Computed values

DFT (r2SCAN) predicts that CsLiTeCl6 in P312 has a cell volume per atom of 34 Å³/atom.
r2SCAN+SOC gives SrPdMg in No. 187 a cell volume per atom of 27 Å³/atom.